Calculated properties

rutile SnO₂, Al dopant on a Sn site, charge +1, spin 1, about C1 symmetry, nucleus: Sn with 6 O at 2.06 to 2.11 Å, 3.64 Å from the atom with the most spin, mean of 2 alike / HSE (remark: the isotropic part lacks core polarization) / a_iso(¹¹⁹Sn): 12.7 MHz / anisotropic ¹¹⁹Sn hyperfine coupling constant b (A∥ = a + 2b): 0.30 MHz
indium gallium zinc oxide InGaZnO₄ (space group P2/m, No. 10), Sn–F defect pair (Sn_Ga–Fᵢ), Ga and Zn ordered in rows, charge +1, spin 1/2, about Cs symmetry, nucleus: Sn with 5 O at 2.01 to 2.11 Å and 1 F at 2.07 Å, part of the defect, 4.28 Å from the atom with the most spin / r2SCAN on HSE06 geometries (remark: the isotropic part lacks core polarization) / a_iso(¹¹⁹Sn): 25.2 MHz / anisotropic ¹¹⁹Sn hyperfine coupling constant b (A∥ = a + 2b): -0.97 MHz
c-In₂O₃, Sn–vacancy defect pair (Sn_In–Va_In), charge -1, spin 1/2, on the In site with 6 O at a mean 2.18 Å and the In site with 6 O at a mean 2.19 Å, about C1 symmetry, nucleus: Sn with 6 O at 1.99 to 2.15 Å, part of the defect, 5.36 Å from the atom with the most spin / HSE (remark: this charge is never the stable one; the isotropic part lacks core polarization) / a_iso(¹¹⁹Sn): 0.91 MHz / anisotropic ¹¹⁹Sn hyperfine coupling constant b (A∥ = a + 2b): -0.21 MHz
quartz (SiO₂) (space group P3₂21, No. 154), Sn–vacancy defect pair (Sn_Si–Va_O), charge -1, spin 1/2, about C1 symmetry, nucleus: Sn with 3 O at 2.02 to 2.04 Å, part of the defect and with the most spin / DD-PBE0 on HSE06 geometries (remark: the isotropic part lacks core polarization) / a_iso(¹¹⁹Sn): -8189 MHz / anisotropic ¹¹⁹Sn hyperfine coupling constant b (A∥ = a + 2b): -238 MHz